Calculated properties

When an ordered monolayer of the thiol C12H10S (R-SH → RS* + ½ H2, R = biphenyl-4-yl) on Ir(111) (clean surface) (5.24 molecules per nm², 2 per cell) is calculated with optB88-vdW on rev-vdW-DF2 geometries (remark: this kind of calculation missed its lab check; such changes were mostly too negative; noisy by about 0.05 eV), the work function shift ΔΦ on coating is -2.71 eV.

We ran ωB97M-V/SMD//B3LYP-D4 on the 2nd TS of Al-As scission in AlAs wet etching (etchant HF, water solvent, cluster model AlCl2(H2O)-AsH2) (3 further explicit waters, etchant at 1 mol/L, direct path with no adduct; at this point: Al-F forms, Al-As breaks and 2 H transfers) and found that its WBI of the Al–As bond to the leaving group is 0.58, its net atomic charge of the aluminum centre from intrinsic atomic orbitals is 1.06 e, its IAO partial charge of the leaving arsenic atom is 0.33 e and its Wiberg bond order (WBO) of the forming aluminum–fluorine bond is 0.10.

We ran HSE06 ΔSCF on r2SCAN+rVV10 geometries on a Cl atom (bonded to Zr, and to 2 Hf of the surface) of intact adsorbed ZrCl4 on F/a-HfO2 at 6.7 F atoms nm⁻² (coverage 0.84 per nm²) (remark: not checked against measurements; one small patch, and a learned potential made the glass; the surface is metastable, as it has a lower form; a bond of the surface opens) and found that its Cl 2p3/2 binding energy shift relative to Cl bonded to Zr in gas-phase ZrCl4 is -0.97 eV.

When the solute Ga on the (100) surface of Cu (Fm-3m) (unreconstructed, with the step along [011], on the vicinal (9 -1 1) surface with terraces 11.4 Å wide, one Ga per 7.6 Å of step) is calculated with RPBE on rescaled PBEsol geometries (remark: the same calculation in r2SCAN+rVV10 missed its lab check; the binding is too near zero to tell its sign), the E_terrace − E_step (total energies at the most stable site of each kind, positive if the step is preferred) is 0.05 eV, the step energy change Δβ per unit length (Ga moved from terrace to step) is -6 meV/Å, the base-10 logarithm of the occupation of the most favourable step site relative to the most favourable terrace site (dilute Boltzmann approximation, 25 °C) is 0.8, the base-10 logarithm of the occupation of the most favourable step site relative to the most favourable terrace site (dilute Boltzmann approximation, 200 °C) is 0.5 and the base-10 logarithm of the occupation of the most favourable step site relative to the most favourable terrace site (dilute Boltzmann approximation, 400 °C) is 0.4.

When an In atom (neighbours O at 2.05, 2.13, 2.18, 2.25, 2.25 and 2.31 Å; nearest metal In at 2.94 Å; 6.07 Å from the defect) at an O vacancy holding one H (charge 0; as H on metal; the missing O was bonded to 2 In and 2 Ga; nearest metals In at 1.8 Å, Ga at 2.1 Å, In at 2.5 Å, Ga at 2.9 Å and In at 3.0 Å) in a-InGaO (In:Ga = 2:1) is calculated with LAK on r2SCAN geometries (remark: a learned potential made the glass; it may ionize in a larger cell; this form is never the stable one in HSE06), the spin-up minus spin-down s-electron count in the atomic PAW sphere is 0.003 electrons, the p-orbital spin population in the atom's PAW sphere is 0.001 electrons and the l = 2 spin population in the atom's PAW augmentation sphere is 0.000 electrons.

When the aqueous Ge–O cleavage reaction between F⁻ and Ge(OH)3-OSiH3 (a molecular model of the oxide of SiGe) (6 further explicit waters, etchant at 1 mol/L, associative path) is calculated with LC-ωPBE-D3(BJ)/SMD//B3LYP-D4 (remark: this method missed its lab check), the ΔG(separated reactants → reactant complex) at 25 °C is 2.2 kJ/mol, the relative Gibbs energy of TS1 (Ge-F formation, 25 °C, separated reactants taken as zero) is 32.4 kJ/mol, the Gibbs free energy of the intermediate (adduct) relative to the separated reactants at 25 °C is 4.2 kJ/mol, the Gibbs free energy of TS2 (Ge–O bond cleavage) relative to the separated reactants at 25 °C is 56.7 kJ/mol and the ΔG of the product complex vs. separated reactants (25 °C) is 18.8 kJ/mol.

When an interstitial H atom near the interface of a HfO2 layer on Ge(001) (0.2 Å into the amorphous HfO2 from interface 1, the upper (001) face of Ge against HfO2, bonded to 1 O at charge +1, bonded to 1 O at charge -1) is calculated with HSE06 (remark: one site in one model; shallow levels aren't counted; includes a wider rearrangement of the stack; the H stays a proton, with its electrons on the stack's own atoms; its depth differs with its charge), the equilibrium charge state at EF = E_VBM of Ge is 1 e and the equilibrium defect charge for the Fermi level at EC of Ge is -1 e.

When adsorbed MoCl5 on a bare β-Si3N4 (0001) surface (coverage 0.67 per nm², intact) is calculated with r2SCAN+rVV10 (remark: partly dissociated, with a bond stretched by over 18%; the gap nearly closes, so it's sensitive to the cell and method; the surface is metastable, as it has a lower form; at best metastable, as a reacted form is lower in r2SCAN+rVV10), the deformation energy of the surface is 3.11 eV, the deformation energy of the adsorbate is 3.07 eV, the interaction energy between the deformed adsorbate and the deformed surface is -9.60 eV, the non-local van der Waals contribution to the adsorption energy is -0.69 eV, the zero-point energy change upon adsorption (ΔZPE) is 0.05 eV and the highest adsorbate harmonic frequency is 451 cm^-1.

We ran a mean-field microkinetic model on r2SCAN+rVV10//rev-vdW-DF2 (worse than guessing on published processes) on thermal ALD of Ti5Si3 on Si/Ti-terminated Ti5Si3(0001) from Ti(C6H6)2, then SiHCl3, then H2 (doses: 10 Pa for 2 s then 100 Pa for 10 s then 100 Pa for 10 s, with 5 s purges) (remark: this model missed its lab check; growth from the precursor alone may be false; the model has no sink for the precursor's carbon, so any that stays limits growth; some by-products' volatility is assumed; no growth of Ti5Si3, with solid TiCl3 favoured; that may be false, as this functional puts deposition too far uphill; the lack of growth may be false, as a ligand can't leave in the model) and found that its net number of Si atoms deposited per unit area per cycle at 100 °C is 0.00 atoms/nm² and its net number of Ti atoms deposited per unit area per cycle at 100 °C is 0.00 atoms/nm².

We ran r2SCAN on an In atom (with a share of the trapped electrons; neighbours O at 2.18, 2.19, 2.22 and 2.41 Å; nearest metal Zn at 2.59 Å; 2.67 Å from the defect) at interstitial H (charge -1; as a hydroxyl; nearest metals Zn at 2.4 Å, Zn at 2.4 Å, Ga at 2.6 Å, In at 2.7 Å and Ga at 3.0 Å) in a-InGaZnO (In:Ga:Zn = 1:3:6) (remark: such values missed their lab check, which had only other elements; a learned potential made the glass; metals trap two of the electrons, and in HSE06 such forms are almost never as stable as charge +1; includes a lasting rearrangement of the glass) and found that its quadrupole coupling constant C_Q of ¹¹⁵In is -376 MHz and its electric field gradient asymmetry parameter is 0.29.

We ran r2SCAN on HSE06 geometries on a chlorine substitutional on oxygen neighboring an oxygen interstitial in monoclinic zirconia (charge -2, spin 1/2, on the O site with 3 Zr at a mean 2.09 Å, about C1 symmetry, nucleus: Zr with 7 O at 2.06 to 2.28 Å, 3.15 Å from the atom with the most spin) (remark: hardly checked against measurements for such a metal; much of the isotropic part may be the PAW potential's error; the isotropic part is numerically unsure by about 3 MHz; the orbital term is left out, and may be large; the isotropic part lacks core polarization; in a test radical the isotropic part was over 25% off the all-electron value) and found that its ⁹¹Zr isotropic hyperfine coupling constant is 26.9 MHz.

When a neutral Zn atom on Al's site in bare AlN(11-20) (1.07 nm² cell) is calculated with r2SCAN+rVV10 (remark: its k-points omit Γ, so the gap may be too wide), the slab HOMO vs. E_vac with zinc in the top atomic layer is -5.77 eV, the LUS of the slab with Zn in the top atomic layer vs. E_vac is -5.12 eV, the highest occupied level of the slab with Zn in the second atomic layer, relative to vacuum is -5.86 eV and the vacuum-aligned LUMO of the slab with zinc in the second atomic layer is -5.35 eV.